First-principles data

Trimethoxy(phenyl)silane adsorbed on amorphous SiO₂ with 4.1 OH/nm² (cell footprint 1.45 nm²) was studied in r²SCAN+rVV10 (remark: one patch of a glass that a learned potential made; the slab has a lower form), where its nearest-neighbour distance from the molecule's O to surface H equals 1.67 Å and its net Bader charge on the adsorbed molecule equals 0.09 e.